Calculated properties

amorphous Si59La41 oxynitride with 23% N by DFT (r2SCAN) (remark: a learned potential made the glass) => calculated electronic gap counting tail states 3.508 eV